the study of doping limits (r²SCAN, against HSE06's band edges) gives ordered CuAlTe₀.₅Se₁.₅ in C2, monoclinic an n-type Fermi-level limit below EC of 1.04 eV, an E_pin(p-type) − E_VBM of 0.02 eV and a lower of the n-type and p-type doping limits of 0.02 eV. BEEF-vdW, on RPBE's structures gives the (100) surface of Cr3Si in Pm-3n an adsorption energy ΔE_N calculated with the BEEF-vdW functional of -1.47 eV. DFT-r2SCAN gives the (110) surface of HfPd₃ intermetallic in Pm-3m, cubic a work function φ of 4.22 eV. DFT-r2SCAN predicts that the (001) surface of CrB-type HfAl has a work function φ of 3.94 eV. HSEsol predicts that Zn16Si17Sb31 in C2 (no spin) has a volume per atom of 26.6 A^3/atom. DFT-PBEsol predicts that the (311) surface of Ba₂ZnTeO₆ in Fm-3m, cubic has a surface formation energy of 1.10 J m-2. DFT-r2SCAN gives the (010) surface of MnPt₆Zn₅ intermetallic in Cmmm, orthorhombic a work function φ of 4.73 eV. DFT-r2SCAN gives Ti₆ZnGa intermetallic in P-6m2, hexagonal a ρ of 5.21 g/cc, an energy relative to competing phases of 184 meV atom⁻¹, a cohesive energy of the solid of 4.11 eV/atom and an electronic density of states at the Fermi level N(EF) of 0.99 per eV per atom.